First-principles data

Q: What does DFT (PBEsol) give for Si substituting for Ta at a ⟨100⟩ edge dislocation in Ta (space group Im-3m) (slip vector ⟨100⟩ on (011), line sense along ⟨011⟩, one defect per 9.3 Å of dislocation length)?
A: The nearest-neighbor distance of Si at the dislocation core is 2.60 Å, the Löwdin Q(Si), core site is -0.25 e, the distance of the lowest-energy site from the dislocation core centre is 1.3 Å and the excess Voronoi volume of its most stable site in the clean dislocation core is -9.6 %.